Q: What does r2SCAN ΔSCF on r2SCAN+rVV10 geometries give for a surface Mo atom (bonded to H and 10 Mo, and to Al of the adsorbate; level with the adsorbate-free surface's top heavy atom) beside intact adsorbed AlHMe2 on Mo(110) (clean surface) (coverage 0.89 per nm²) (remark: its lab check passed, but had no case like this; partly dissociated, with a bond stretched by over 18%; at best metastable, as a reacted form is lower)?
A: The Mo 3d5/2 binding energy (referenced to the Fermi level, calibrated to one measured line) is 227.60 eV, the Mo 3d5/2 BE shift from the substrate signal is -0.30 eV, the initial-state contribution to the Mo 3d5/2 core-level shift relative to the substrate peak is -0.23 eV and the ΔBE_final(Mo 3d5/2) vs. substrate peak is -0.07 eV.